DFT results

| compound | case | theory | remark | result |
|---|---|---|---|---|
| bare, unpassivated NiSi(010) (space group No. 62, Pnma setting, b shortest) | I atom (bonded to Si of the surface) of reacted TiI4 (split into I2Ti (on Ni and Si), I (on Si) and I (on Ni)), adsorbed at an areal density of 0.89/nm² | PBEsol ΔSCF on r²SCAN+rVV10 geometries | its lab check passed, but had no case like this; the thin slab distorts; the surface is metastable, as it has a lower form; other products may be lower | I 3d5/2 binding energy (referenced to the Fermi level, calibrated to one measured line) 619.29 eV |
| α-cristobalite SiO2(101) with 4.9 single silanols per nm² | I atom (in H2IO3Si; bonded to Si; accepting an H bond from O) of the adsorbed product of the step O-SiH2I* + O3 → O-SiHI(OOOH)* (earlier: SiH2I2 binds at O-H and loses I as HI), coverage 0.61 per nm² | PBEsol ΔSCF on r²SCAN+rVV10 geometries | its lab check passed, but had no case like this; the product may have lower forms | I 3d5/2 binding energy (referenced to the vacuum level of the adsorbate-free surface, calibrated to one measured line) 626.49 eV |
| bare Ge(100) in the p(2×2) buckled-dimer reconstruction | I atom (in I2Si; bonded to Si, and to Ge of the surface; one of 2 alike) of reacted SiI4 (split into I2Si (on Ge) and 2 × I (on Ge)), adsorbed at an areal density of 0.78/nm² | HSE06 ΔSCF on r²SCAN+rVV10 geometries | its lab check passed, but had no case like this; other products may be lower | I 3d5/2 binding energy (referenced to the vacuum level of the adsorbate-free surface, calibrated to one measured line) 624.54 eV |
| bare, unpassivated ($\bar{1}$11) surface of the monoclinic polymorph of HfO$_2$ | I atom (bonded to Hf, and to 2 Hf of the surface) of intact adsorbed HfI4, adsorbed at an areal density of 0.76/nm² | r²SCAN ΔSCF on r²SCAN+rVV10 geometries | its lab check passed, but had no case like this | I 3d5/2 binding energy (referenced to the vacuum level of the adsorbate-free surface, calibrated to one measured line) 624.66 eV |